Relaxed structures from a DFT study of a Ge vacancy near the interface of SiO2 on Si0.5Ge0.5(001) strained to Si

They can include metastable forms and reference structures, such as a clean host or a free molecule. Learned potentials proposed many of the starting structures, and made any amorphous part.

A periodic cell (Ge43H6O69Si89, charge -2), relaxed in r2SCAN:
207
Lattice="10.8886 0 0 0 10.8886 0 0.5626 0.159 30.5215" pbc="T T T"
O 2.824 8.195 0.152
O 8.339 2.703 0.272
Si 1.655 7.12 0.629
Si 4.372 4.181 0.683
Si 3.9 9.352 0.662
Si 1.285 1.292 0.758
Si 7.253 1.574 0.809
Si 7.46 7.403 0.815
Si 9.111 9.157 0.808
Si 9.401 3.821 0.877
Si 2.759 5.431 1.913
Si 2.78 0.029 2.035
Si 8.275 5.541 2.036
Ge 0.106 8.264 2.012
Ge 5.565 8.267 2.004
Ge 5.693 2.832 2.096
Ge 0.05 2.672 2.226
Si 8.253 10.881 2.186
Ge 4.179 1.427 3.402
Ge 4.128 6.81 3.384
Si 1.478 4.13 3.45
Si 6.981 4.208 3.52
Ge 9.673 6.83 3.483
Si 1.453 9.604 3.47
Si 6.845 9.592 3.527
Ge 9.568 1.351 3.657
Si 2.844 2.807 4.832
Si 2.771 8.211 4.838
Ge 5.499 0.051 4.907
Ge 0.122 5.445 4.934
Ge 5.511 5.475 4.875
Si 8.266 8.233 4.851
Si 8.288 2.887 4.971
Ge 0.113 10.857 4.971
Si 4.108 9.557 6.244
Ge 1.5 1.443 6.277
Ge 6.918 1.452 6.28
Si 4.135 4.134 6.283
Ge 6.947 6.833 6.271
Si 9.605 9.518 6.316
Si 9.583 4.242 6.43
Ge 1.411 6.9 6.373
Ge 5.55 8.253 7.632
Si 8.253 10.891 7.638
Ge 5.556 2.826 7.692
Ge 10.991 2.816 7.714
Si 2.8 5.475 7.691
Si 2.801 10.884 7.657
Si 8.326 5.709 7.893
Ge 10.742 8.133 7.912
Ge 4.199 1.347 9.027
Si 7.154 9.342 9.007
Si 1.47 9.523 9.031
Ge 9.622 1.342 9.08
Si 6.99 4.146 9.059
Si 1.425 4.204 9.115
Ge 4.21 6.819 9.076
Si 8.927 7.543 9.745
Si 2.854 2.773 10.446
Ge 10.786 5.641 10.436
Si 2.834 8.206 10.446
Ge 5.661 10.781 10.383
Si 8.31 2.773 10.469
Ge 5.622 5.428 10.5
Ge 11.017 10.815 10.492
Ge 7.254 6.833 11.643
Si 9.589 9.22 11.571
Ge 1.586 1.327 11.837
Ge 6.964 1.333 11.831
Ge 1.55 6.726 11.839
Si 4.228 9.528 11.812
Si 4.243 4.045 11.851
Si 9.707 4.067 11.875
Si 8.297 10.651 13.016
Ge 5.716 8.17 13.059
Ge 11.105 2.694 13.244
Si 2.943 5.371 13.244
Si 8.339 5.383 13.244
Ge 10.989 8.115 13.168
Ge 5.596 2.737 13.327
Si 2.918 10.852 13.285
Ge 9.643 1.135 14.397
Ge 4.359 6.817 14.539
Si 1.505 9.41 14.521
Si 1.618 4.044 14.645
Si 6.965 9.49 14.586
Si 7.051 4.096 14.699
Ge 9.668 6.749 14.702
Ge 4.202 1.365 14.795
Si 10.974 10.671 15.826
Si 8.414 2.573 15.864
Si 2.868 8.116 15.9
Si 8.294 8.198 16.036
Ge 11.145 5.369 16.063
Ge 5.852 5.661 16.087
Ge 5.673 10.843 16.11
Si 3.051 2.96 16.205
O 1.086 0.847 16.574
Si 10.086 3.566 17.169
Si 4.263 4.574 17.333
Si 4.029 9.56 17.296
Si 9.464 9.711 17.325
Si 7.363 1.131 17.365
Si 1.867 6.55 17.351
Si 0.816 1.986 17.688
O 2.318 2.617 17.701
Ge 6.976 7.151 17.749
O 3.096 5.602 17.898
O 8.453 10.897 17.896
H 3.118 10.519 17.986
H 9.594 3.926 18.513
O 5.048 3.961 18.634
O 6.86 1.998 18.67
O 1.157 7.193 18.684
O 10.017 8.928 18.674
Si 5.367 8.527 18.855
O 11.238 1.217 19.044
Si 6.367 3.379 19.351
O 7.583 4.459 19.445
Si 10.678 7.641 19.407
O 9.645 6.378 19.471
Si 8.05 6.018 19.636
O 5.955 9.824 19.722
O 4.762 7.521 20.027
Si 10.949 1.231 20.62
O 5.904 3.053 20.858
O 11.084 8.117 20.911
O 9.36 1.179 21.001
O 0.703 2.586 21.2
O 7.789 6.332 21.239
Si 5.659 10.39 21.209
O 0.72 10.764 21.24
O 4.658 0.768 21.292
O 3.3 2.979 21.491
Si 4.584 7.659 21.628
Si 4.753 2.33 21.714
O 7.054 10.893 21.835
O 1.616 4.957 21.924
Si 10.948 9.416 21.856
O 3.061 7.266 22.012
Si 8.614 0.238 22.099
Si 1.828 3.337 22.067
O 4.962 9.184 22.053
O 9.364 9.691 22.101
O 5.541 6.657 22.454
Si 7.046 6.115 22.663
Si 2.349 6.073 22.838
O 7.015 4.557 23.134
O 5.233 2.531 23.254
O 0.775 9.149 23.276
O 8.762 0.923 23.552
O 1.604 2.807 23.577
O 3.489 5.251 23.642
O 1.348 6.691 23.942
O 7.712 6.971 23.875
Si 6.226 3.503 24.089
H 2.039 3.24 24.319
Si 0.664 8.06 24.458
O 10.022 7.737 24.781
O 7.238 2.565 24.927
Si 8.118 1.209 24.998
O 5.361 4.353 25.167
Si 3.947 5.125 25.176
Si 8.574 7.226 25.221
O 7.203 10.82 25.445
O 4.082 6.585 25.839
O 1.364 8.629 25.782
O 2.769 4.23 25.852
O 9.352 1.46 26.011
O 8.7 5.825 26.041
O 7.95 8.382 26.181
O 5.434 8.862 26.236
Si 6.884 9.579 26.45
H 2.804 10.612 26.397
O 0.775 2.716 26.685
Si 4.552 7.682 26.939
Si 2.124 9.44 26.959
Si 10.168 2.254 27.156
Si 2.052 3.59 27.156
O 9.357 3.625 27.49
Si 8.973 5.207 27.518
O 3.24 8.402 27.561
O 3.14 2.642 27.874
O 5.298 4.192 27.945
O 6.918 10.204 27.948
O 5.427 6.87 28.04
O 1.637 4.799 28.13
O 1.056 9.942 28.067
O 10.203 6.051 28.181
O 5.402 1.488 28.283
O 10.35 1.198 28.372
O 7.614 5.378 28.369
Si 4.589 2.858 28.564
Si 6.028 5.482 28.639
Si 6.162 0.257 29.038
Si 0.578 5.562 29.091
Si 11.017 10.786 29.103
O 9.9 9.799 29.739
O 1.385 6.762 29.806
O 5.085 10.234 29.833
H 7.729 7.344 29.897
O 7.246 0.934 30.012
O 4.438 3.169 30.14
O 10.869 4.501 30.135
O 5.739 5.423 30.233
H 2.416 2.392 30.312
O 0.994 0.384 30.363

A periodic cell (Ge43H6O69Si89, charge -1, net moment 1 μB), relaxed in r2SCAN:
207
Lattice="10.8886 0 0 0 10.8886 0 0.5626 0.159 30.5215" pbc="T T T"
O 2.883 8.199 0.155
O 8.396 2.707 0.276
Si 1.728 7.113 0.632
Si 1.346 1.302 0.74
Si 4.455 4.187 0.675
Si 3.954 9.359 0.654
Si 7.312 1.582 0.818
Si 7.535 7.419 0.813
Si 9.177 9.181 0.828
Si 9.46 3.823 0.876
Si 2.864 5.436 1.926
Si 2.837 0.04 2.027
Si 8.343 5.55 2.034
Ge 0.171 8.26 2.001
Ge 5.638 8.285 1.982
Ge 5.77 2.854 2.116
Si 8.315 0.018 2.214
Ge 0.111 2.663 2.22
Ge 4.246 1.432 3.39
Si 1.567 4.108 3.419
Ge 4.277 6.81 3.386
Si 1.512 9.598 3.446
Si 7.07 4.227 3.545
Ge 9.743 6.831 3.477
Si 6.891 9.606 3.524
Ge 9.637 1.382 3.689
Si 2.929 2.808 4.832
Si 2.887 8.215 4.766
Si 8.311 8.234 4.83
Ge 5.56 0.073 4.919
Ge 0.211 5.421 4.89
Si 8.382 2.947 5.03
Ge 5.676 5.52 4.963
Ge 0.162 10.83 4.966
Ge 1.571 1.404 6.231
Ge 1.561 6.883 6.243
Si 4.158 9.551 6.218
Ge 6.995 1.47 6.292
Si 4.249 4.134 6.274
Si 9.643 9.482 6.298
Ge 7.188 6.847 6.422
Si 9.703 4.33 6.488
Si 2.854 5.438 7.64
Ge 5.563 8.216 7.625
Si 8.289 10.865 7.64
Ge 0.155 2.752 7.676
Ge 5.692 2.901 7.724
Ge 10.781 7.915 7.712
Si 2.806 10.832 7.66
Si 8.932 6.05 8.367
Ge 4.207 1.389 8.982
Si 1.394 9.406 8.972
Si 6.94 9.519 9.032
Ge 9.615 1.347 9.069
Si 1.53 4.08 9.051
Si 7.178 4.291 9.089
Ge 4.203 6.793 9.059
Si 8.255 7.889 10.141
Ge 10.771 5.368 10.221
Si 2.855 2.708 10.435
Si 2.779 8.163 10.406
Ge 10.974 10.76 10.43
Ge 5.518 10.86 10.43
Si 8.264 2.737 10.481
Ge 5.575 5.366 10.476
Si 9.517 9.295 11.639
Ge 1.39 6.693 11.692
Ge 1.517 1.288 11.802
Si 4.179 4.021 11.847
Ge 6.971 6.787 11.832
Si 4.112 9.526 11.805
Ge 6.883 1.351 11.852
Si 9.649 4.028 11.852
Ge 10.901 8.055 13.132
Si 8.186 10.674 13.062
Ge 11.043 2.67 13.224
Si 2.806 5.365 13.16
Si 8.303 5.369 13.244
Ge 5.537 8.211 13.157
Ge 5.522 2.743 13.348
Si 2.821 10.838 13.287
Ge 9.57 1.142 14.404
Ge 4.198 6.792 14.544
Si 1.407 9.377 14.494
Si 1.554 4.026 14.612
Si 6.878 9.489 14.628
Si 6.984 4.098 14.697
Ge 9.601 6.732 14.715
Ge 4.131 1.342 14.79
Si 10.892 10.654 15.812
Si 8.339 2.569 15.871
Si 2.757 8.109 15.916
Si 8.224 8.184 16.043
Ge 11.084 5.335 16.051
Ge 5.762 5.664 16.065
Ge 5.583 10.837 16.145
Si 2.992 2.951 16.178
O 1.03 0.812 16.551
Si 10.026 3.537 17.165
Si 4.2 4.555 17.324
Si 3.937 9.542 17.317
Si 9.396 9.701 17.326
Si 7.287 1.121 17.375
Si 1.792 6.524 17.353
Si 0.761 1.954 17.667
O 2.254 2.604 17.662
Ge 6.897 7.144 17.738
O 3.031 5.582 17.883
O 8.382 10.885 17.885
H 3.022 10.5 18.002
H 9.55 3.909 18.51
O 4.992 3.94 18.615
O 6.803 1.988 18.679
O 1.087 7.164 18.68
O 9.968 8.922 18.662
Si 5.304 8.52 18.868
O 11.199 1.202 19.03
Si 6.309 3.374 19.351
O 7.525 4.454 19.414
O 9.575 6.375 19.437
Si 10.616 7.631 19.405
Si 7.987 6.01 19.624
O 5.898 9.823 19.711
O 4.745 7.498 20.042
Si 10.928 1.215 20.614
O 5.856 3.07 20.86
O 11.031 8.101 20.901
O 9.34 1.16 20.991
O 0.687 2.567 21.191
O 7.74 6.329 21.22
Si 5.637 10.382 21.213
O 0.704 10.743 21.212
O 4.649 0.767 21.304
O 3.274 2.96 21.528
Si 4.566 7.646 21.648
Si 4.732 2.325 21.738
O 7.046 10.863 21.82
O 1.595 4.941 21.933
Si 10.937 9.404 21.853
O 3.043 7.247 22.017
Si 8.6 0.227 22.103
Si 1.795 3.321 22.082
O 4.938 9.177 22.054
O 9.36 9.687 22.127
O 5.531 6.661 22.485
Si 7.037 6.11 22.668
Si 2.335 6.054 22.847
O 7.018 4.547 23.12
O 0.805 9.132 23.246
O 5.242 2.523 23.267
O 8.745 0.936 23.542
O 1.548 2.798 23.59
O 3.484 5.238 23.642
O 7.736 6.956 23.866
O 1.339 6.674 23.953
Si 6.239 3.501 24.093
H 2.001 3.217 24.33
Si 0.68 8.065 24.448
O 10.03 7.782 24.766
O 7.249 2.571 24.941
Si 8.136 1.218 25.003
O 5.383 4.369 25.161
Si 3.964 5.128 25.172
Si 8.599 7.23 25.211
O 7.234 10.825 25.46
O 4.104 6.593 25.829
O 1.395 8.639 25.76
O 2.805 4.219 25.857
O 9.387 1.479 25.995
O 8.769 5.833 26.029
O 7.956 8.368 26.179
O 5.451 8.879 26.251
H 2.836 10.614 26.402
Si 6.911 9.579 26.458
O 0.825 2.701 26.698
Si 4.572 7.686 26.935
Si 2.149 9.439 26.947
Si 10.206 2.259 27.148
Si 2.101 3.579 27.165
O 9.409 3.637 27.488
Si 9.029 5.22 27.51
O 3.254 8.395 27.558
O 3.196 2.642 27.891
O 5.353 4.197 27.943
O 5.452 6.873 28.035
O 1.068 9.932 28.049
O 6.972 10.198 27.96
O 1.688 4.793 28.134
O 10.257 6.057 28.192
O 5.471 1.495 28.279
O 10.37 1.2 28.366
O 7.664 5.405 28.35
Si 4.652 2.86 28.563
Si 6.079 5.494 28.624
Si 6.217 0.262 29.04
Si 0.635 5.558 29.092
Si 11.061 10.799 29.088
O 1.457 6.743 29.82
O 9.951 9.831 29.767
O 5.129 10.247 29.831
H 7.818 7.359 29.894
O 7.289 0.932 30.038
O 4.526 3.163 30.147
O 10.931 4.498 30.142
O 5.811 5.431 30.225
O 1.08 0.405 30.318
H 2.484 2.436 30.334

A periodic cell (Ge43H6O69Si89, charge -1, net moment 1 μB), relaxed in r2SCAN:
207
Lattice="10.8886 0 0 0 10.8886 0 0.5626 0.159 30.5215" pbc="T T T"
O 2.858 8.155 0.137
O 8.373 2.664 0.253
Si 4.406 4.141 0.648
Si 1.694 7.077 0.608
Si 3.932 9.312 0.639
Si 1.32 1.234 0.726
Si 7.284 1.537 0.78
Si 7.499 7.346 0.78
Si 9.141 9.102 0.77
Si 9.445 3.77 0.858
Si 2.812 5.387 1.885
Si 8.315 5.489 2.01
Ge 0.141 8.223 1.982
Ge 5.608 8.221 1.958
Si 2.813 10.872 2.019
Ge 5.721 2.79 2.067
Si 8.279 10.823 2.139
Ge 0.093 2.603 2.199
Ge 4.202 6.76 3.342
Ge 4.218 1.381 3.382
Si 1.541 4.058 3.393
Ge 9.714 6.783 3.446
Si 1.494 9.549 3.449
Si 7.022 4.15 3.49
Si 6.862 9.557 3.488
Ge 9.615 1.249 3.608
Si 2.888 2.754 4.817
Ge 0.199 5.38 4.846
Si 2.855 8.163 4.778
Si 8.294 8.206 4.789
Si 8.321 2.772 4.893
Ge 5.574 5.433 4.862
Ge 5.527 10.895 4.9
Ge 0.143 10.774 4.972
Ge 7.027 6.809 6.243
Si 4.149 9.502 6.244
Ge 1.548 1.366 6.255
Ge 6.957 1.393 6.279
Si 4.192 4.09 6.258
Si 9.661 4.11 6.27
Ge 1.492 6.851 6.255
Si 9.624 9.416 6.304
Si 2.836 5.445 7.641
Ge 5.602 8.193 7.637
Si 8.308 10.835 7.645
Ge 0.146 2.761 7.667
Ge 5.627 2.828 7.692
Si 8.568 5.652 7.685
Si 2.78 10.784 7.67
Ge 10.672 7.806 7.786
Ge 4.169 1.361 8.988
Si 7.118 4.219 9.002
Si 1.364 9.367 8.978
Ge 9.636 1.344 9.066
Si 1.42 4.208 9.055
Ge 4.202 6.805 9.061
Si 7.074 9.42 9.058
Si 2.834 2.795 10.437
Si 8.318 2.791 10.449
Ge 5.645 5.423 10.444
Ge 10.765 5.658 10.386
Si 8.54 7.947 10.371
Si 2.811 8.197 10.427
Ge 11.024 10.797 10.445
Ge 5.593 10.852 10.425
Ge 1.553 1.341 11.816
Ge 6.927 1.407 11.835
Si 4.234 4.082 11.831
Ge 1.502 6.759 11.822
Si 9.602 9.448 11.805
Si 4.16 9.561 11.813
Si 9.67 4.112 11.859
Ge 7.048 6.815 11.851
Si 8.222 10.804 13.148
Ge 11.078 2.735 13.227
Si 2.912 5.407 13.231
Ge 10.986 8.133 13.223
Ge 5.592 8.25 13.168
Ge 5.56 2.789 13.348
Si 8.327 5.396 13.3
Si 2.872 10.891 13.298
Ge 9.612 1.252 14.475
Si 1.602 4.066 14.632
Ge 4.274 6.851 14.598
Si 1.478 9.455 14.56
Si 6.914 9.543 14.65
Si 7.01 4.134 14.744
Ge 9.646 6.78 14.743
Ge 4.174 1.395 14.804
Si 10.94 10.728 15.848
Si 8.379 2.651 15.954
Si 2.819 8.168 15.961
Ge 11.138 5.386 16.07
Ge 5.814 5.711 16.11
Si 8.268 8.236 16.066
Si 3.027 2.993 16.21
Ge 5.622 10.89 16.166
O 1.079 0.888 16.579
Si 10.082 3.615 17.229
Si 4.237 4.601 17.349
Si 7.325 1.164 17.412
Si 1.839 6.575 17.378
Si 3.992 9.598 17.359
Si 9.441 9.752 17.353
Si 0.805 2.013 17.71
O 2.303 2.656 17.707
Ge 6.951 7.182 17.767
O 3.072 5.629 17.912
O 8.418 10.925 17.916
H 3.077 10.547 18.055
O 5.022 3.97 18.635
H 9.656 4.006 18.585
O 6.823 2.007 18.724
O 1.121 7.203 18.703
O 10.005 8.96 18.685
Si 5.356 8.552 18.889
O 11.222 1.221 19.045
Si 6.335 3.404 19.378
O 7.557 4.479 19.427
Si 10.65 7.667 19.429
O 9.609 6.412 19.47
Si 8.022 6.034 19.646
O 5.958 9.844 19.74
O 4.778 7.528 20.052
Si 10.936 1.244 20.627
O 5.869 3.108 20.885
O 11.065 8.136 20.924
O 9.347 1.187 21
O 0.684 2.609 21.181
O 7.761 6.334 21.241
Si 5.657 10.41 21.23
O 0.714 10.781 21.245
O 4.662 0.791 21.29
O 3.277 2.976 21.511
Si 4.734 2.347 21.736
Si 4.587 7.673 21.657
O 1.611 4.973 21.905
Si 10.947 9.437 21.874
O 7.052 10.906 21.857
O 3.062 7.276 22.016
Si 8.611 0.254 22.116
Si 1.802 3.353 22.067
O 4.954 9.204 22.066
O 9.364 9.709 22.124
O 5.544 6.679 22.492
Si 7.043 6.113 22.681
Si 2.346 6.077 22.831
O 7.014 4.552 23.139
O 5.226 2.533 23.272
O 0.795 9.162 23.278
O 8.766 0.951 23.559
O 1.547 2.832 23.573
O 3.485 5.245 23.628
O 1.345 6.69 23.934
O 7.744 6.959 23.875
Si 6.228 3.502 24.102
H 2.001 3.245 24.316
Si 0.684 8.068 24.457
O 10.04 7.764 24.788
O 7.23 2.559 24.947
Si 8.114 1.203 25.008
O 5.366 4.368 25.167
Si 3.94 5.116 25.164
Si 8.605 7.218 25.222
O 7.206 10.8 25.43
O 2.774 4.195 25.825
O 4.055 6.572 25.839
O 1.409 8.624 25.769
O 9.342 1.436 26.031
O 8.756 5.814 26.03
O 7.961 8.359 26.184
O 5.445 8.833 26.215
Si 6.892 9.554 26.433
H 2.842 10.61 26.398
O 0.789 2.672 26.669
Si 4.559 7.663 26.929
Si 2.159 9.435 26.95
Si 2.062 3.555 27.13
Si 10.182 2.228 27.156
O 9.389 3.609 27.493
Si 9.001 5.188 27.508
O 3.265 8.399 27.569
O 3.153 2.613 27.854
O 5.311 4.163 27.924
O 6.93 10.173 27.933
O 5.435 6.842 28.025
O 1.077 9.929 28.047
O 1.647 4.77 28.097
O 10.214 6.029 28.206
O 5.417 1.459 28.258
O 7.628 5.356 28.336
O 10.37 1.18 28.381
Si 4.603 2.828 28.536
Si 6.044 5.454 28.609
Si 6.177 0.232 29.015
Si 0.607 5.524 29.078
Si 11.034 10.755 29.086
O 9.918 9.755 29.709
O 1.426 6.716 29.794
O 5.103 10.214 29.822
H 7.763 7.286 29.866
O 7.265 0.909 29.988
O 4.456 3.132 30.117
O 10.928 4.453 30.133
O 5.774 5.384 30.209
H 2.451 2.318 30.267
O 1.005 0.321 30.366

A periodic cell (Ge43H6O69Si89), relaxed in r2SCAN:
207
Lattice="10.8886 0 0 0 10.8886 0 0.5626 0.159 30.5215" pbc="T T T"
O 2.863 8.137 0.179
O 8.384 2.632 0.297
Si 1.7 7.056 0.642
Si 4.399 4.143 0.667
Si 3.934 9.296 0.674
Si 1.303 1.221 0.75
Si 7.283 1.513 0.81
Si 7.473 7.335 0.813
Si 9.126 9.084 0.783
Si 9.448 3.755 0.877
Si 2.827 5.39 1.95
Si 8.31 5.48 2.024
Ge 0.126 8.198 1.996
Ge 5.598 8.212 2.028
Si 2.795 10.85 2.041
Ge 5.718 2.785 2.077
Ge 0.102 2.617 2.236
Si 8.277 10.792 2.175
Ge 4.209 1.373 3.375
Si 1.527 4.084 3.449
Ge 4.2 6.755 3.446
Si 7.018 4.152 3.502
Ge 9.704 6.769 3.475
Si 1.481 9.512 3.466
Ge 9.617 1.238 3.619
Si 6.883 9.522 3.551
Si 2.897 2.763 4.812
Si 8.309 2.761 4.886
Ge 0.15 5.386 4.927
Ge 5.644 5.441 4.944
Si 2.785 8.142 4.872
Si 8.324 8.168 4.878
Ge 5.512 10.879 4.894
Ge 0.152 10.761 4.974
Ge 1.581 1.338 6.216
Ge 6.915 1.419 6.245
Si 4.162 9.474 6.247
Si 9.648 4.046 6.322
Si 4.178 4.113 6.252
Ge 1.376 6.847 6.418
Ge 7.136 6.772 6.408
Si 9.612 9.471 6.361
Ge 0.181 2.682 7.638
Si 2.848 10.825 7.642
Si 8.265 10.914 7.621
Ge 5.559 2.798 7.665
Si 2.834 5.438 7.664
Ge 5.608 8.183 7.654
Si 8.551 5.39 7.927
Ge 10.725 8.136 8.046
Ge 4.172 1.361 9
Si 1.498 4.076 9.013
Si 6.991 9.548 9.015
Ge 9.631 1.347 9.068
Si 6.998 4.072 9.064
Ge 4.198 6.809 9.068
Si 1.483 9.545 9.054
Ge 10.71 5.428 10.103
Si 8.592 8.187 10.13
Si 2.882 2.777 10.445
Ge 5.642 5.437 10.449
Si 2.814 8.198 10.434
Ge 5.551 10.871 10.44
Si 8.268 2.712 10.48
Ge 11.063 10.896 10.49
Ge 1.368 6.728 11.648
Ge 7.174 6.864 11.678
Si 4.232 4.106 11.831
Si 9.641 4.083 11.795
Si 4.163 9.546 11.823
Si 9.622 9.503 11.762
Ge 1.593 1.391 11.857
Ge 6.882 1.378 11.877
Si 2.833 5.433 13.133
Ge 10.96 8.114 13.148
Ge 5.673 8.242 13.084
Si 8.22 10.794 13.143
Ge 11.081 2.779 13.209
Si 8.349 5.433 13.216
Si 2.88 10.884 13.303
Ge 5.54 2.808 13.354
Ge 9.614 1.272 14.437
Ge 4.278 6.855 14.487
Si 1.463 9.435 14.506
Si 1.596 4.106 14.609
Si 6.926 9.526 14.638
Si 7.02 4.17 14.681
Ge 9.642 6.786 14.709
Ge 4.169 1.395 14.803
Si 10.934 10.728 15.804
Si 8.372 2.673 15.904
Si 2.836 8.162 15.89
Ge 5.797 5.723 16.045
Ge 11.126 5.4 16.052
Si 8.264 8.221 16.054
Ge 5.622 10.881 16.143
Si 3.017 3.003 16.183
O 1.074 0.871 16.556
Si 10.077 3.613 17.193
Si 4.239 4.609 17.31
Si 1.843 6.588 17.337
Si 3.983 9.587 17.32
Si 9.436 9.757 17.318
Si 7.322 1.179 17.372
Si 0.793 2.002 17.684
O 2.283 2.665 17.667
Ge 6.936 7.176 17.744
O 3.074 5.639 17.868
O 8.423 10.945 17.863
H 3.051 10.539 17.986
H 9.64 4.003 18.545
O 5.044 3.996 18.586
O 6.825 2.022 18.681
O 1.127 7.235 18.65
O 10.014 8.985 18.65
Si 5.34 8.553 18.872
O 11.213 1.229 19.026
Si 6.342 3.416 19.349
O 7.572 4.482 19.403
O 9.609 6.439 19.43
Si 10.658 7.689 19.396
Si 8.03 6.037 19.634
O 5.94 9.854 19.704
O 4.772 7.53 20.034
Si 10.938 1.254 20.616
O 5.862 3.121 20.848
O 11.079 8.152 20.889
O 9.35 1.198 20.995
O 0.691 2.623 21.156
O 7.774 6.332 21.228
Si 5.653 10.42 21.201
O 0.718 10.791 21.229
O 4.663 0.805 21.258
O 3.278 2.994 21.494
Si 4.589 7.679 21.644
Si 4.734 2.359 21.712
O 7.055 10.906 21.818
O 1.606 4.984 21.916
Si 10.952 9.444 21.855
O 3.068 7.274 22.011
O 4.95 9.215 22.037
Si 8.611 0.252 22.1
Si 1.802 3.362 22.057
O 9.366 9.708 22.09
O 5.56 6.696 22.475
Si 7.053 6.117 22.674
Si 2.351 6.085 22.84
O 7.01 4.556 23.127
O 5.232 2.537 23.246
O 0.788 9.163 23.262
O 8.755 0.926 23.555
O 1.549 2.821 23.556
O 3.489 5.249 23.633
O 1.362 6.71 23.949
O 7.76 6.95 23.874
Si 6.227 3.501 24.09
H 1.998 3.225 24.306
Si 0.685 8.085 24.459
O 10.045 7.77 24.796
O 7.229 2.554 24.93
Si 8.107 1.196 25.003
O 5.365 4.355 25.165
Si 3.941 5.107 25.169
Si 8.61 7.219 25.227
O 7.196 10.801 25.444
O 2.775 4.184 25.831
O 1.398 8.667 25.771
O 4.058 6.559 25.852
O 9.335 1.44 26.026
O 8.764 5.822 26.052
O 7.953 8.358 26.185
O 5.437 8.829 26.237
Si 6.885 9.552 26.441
H 2.846 10.624 26.451
O 0.785 2.66 26.68
Si 4.55 7.655 26.942
Si 2.154 9.441 26.972
Si 2.059 3.544 27.134
Si 10.173 2.223 27.158
O 9.389 3.607 27.508
Si 8.999 5.188 27.526
O 3.249 8.385 27.579
O 3.148 2.606 27.869
O 6.924 10.171 27.946
O 5.316 4.148 27.951
O 5.423 6.834 28.045
O 1.64 4.757 28.104
O 1.082 9.922 28.092
O 10.21 6.021 28.246
O 5.403 1.448 28.319
O 10.351 1.166 28.382
O 7.625 5.357 28.357
Si 4.591 2.824 28.563
Si 6.04 5.449 28.625
Si 6.179 0.214 29.041
Si 0.608 5.501 29.097
Si 11.014 10.751 29.103
O 9.902 9.74 29.728
O 1.444 6.673 29.836
H 7.712 7.281 29.906
O 5.125 10.182 29.864
O 7.272 0.882 30.021
O 4.421 3.149 30.143
O 10.932 4.425 30.153
O 5.765 5.385 30.23
H 2.456 2.283 30.287
O 0.943 0.335 30.411
